DFT results

compound & symmetry & theory & remark & calculated energy difference ΔE (absorption onset minus band gap) [eV] & absorption threshold for vertical transitions at α = 10 μm⁻¹ [eV] & α_dir(589 nm) [per μm] & photovoltaic efficiency limit of a 0.5 μm film from direct optical transitions [%] \\
\hline
Cs3Au2Br & P4/mmm & r²SCAN shifted to the HSE06 gap+SOC & - & 0.34 & 2.73 & 0.00 & 13.6 \\
RbTbZnTe3 & Cmcm & r²SCAN+rVV10 shifted to the HSE06 gap & 4f levels left out & 0.20 & 2.81 & 0.0086 & 15.4 \\
KCu(SO4)2 & P-1 & r²SCAN shifted to the HSE06 gap & - & 0.03 & 2.24 & 0.00 & 19.2 \\
Zr2Ni2GaSb & I-42d & r²SCAN shifted to the HSE06 gap & - & 0.14 & 1.35 & 44 & 20.7 \\